Simulation summary

compound & space group & system & method & surface energy σ [J m-2] \\
\hline
Fe6Co intermetallic & #166 & (10-11) facet & DFT (r2SCAN) & 2.77 \\
(0001)-oriented Ge5Te6 surface & #166 & - & DFT (r2SCAN) & 0.06 \\
Li3Ir2Al3 intermetallic & #160 & (01-12) facet & DFT (r2SCAN) & 1.21 \\
TaNi6Al intermetallic & #194 & (10-10) facet, no spin & DFT (r2SCAN) & 2.60 \\